DFT results

crystal & space group & system & functional & remark & result \\
\hline
titanium disilicide (TiSi₂) & Cmcm, no. 63 & off-center substitutional F at the Si site, Si (4c), 1NN: Si, 2.51 Å & PBEsol + defect scattering theory & not checked against measurements & average residual resistivity per at.% over crystal directions, dilute limit 55.9 μΩ cm per at.% \\
interstitial oxygen impurity at the Σ17 asymmetric grain boundary (1 -5 5)/(-7 -1 1) in body-centred cubic molybdenum, misorientation angle 61.9° & - & stability rank 51 (of 60 sites, from the most stable down) by ML interatomic potential, 0.71 solute atoms per nm² of area & r2SCAN + Landauer transport & this method missed its lab check on pure metals' clean boundaries & increase in resistance-area product over the clean boundary -0.015 fΩ m²; ASR (area-specific resistance) 0.937 fΩ m²; average probability that an electron coming from the (1 -5 5) grain is reflected 51.7 %; average probability that an electron coming from the (-7 -1 1) grain is reflected 54.3 %; Landauer conductance per unit area 0.5655 ×10¹⁵ S/m² \\
amorphous form of InGaZnO₄ & - & 10 O atoms (those within 4 Å of the defect) at an O vacancy (charge +2; the missing O was bonded to 1 In, 1 Ga and 2 Zn; nearest metals Zn at 1.9 Å, Ga at 2.4 Å, Zn at 2.5 Å, In at 2.6 Å and Ga at 3.4 Å) & r2SCAN & not checked against measurements; a learned potential made the glass; includes a lasting rearrangement of the glass; without the cell's charged background, about 0.2 eV higher per unit of positive charge & initial-state ⟨E_B(defect) − E_B(no defect)⟩ for the O 1s level of the same atoms 0.09 eV \\
Rh2 Si1 & Pnma, no. 62 & (011) face, outer planes as cut: Rh2/Rh2/Rh2/Si2 at depths of 0.0/0.4/1.3/1.4 Å, axes: 5.5 × 3.9 × 7.4 Å & RPBE//rev-vdW-DF2 & not checked against measurements & specific surface energy (at mid-range chemical potentials) 2.19 J/m² \\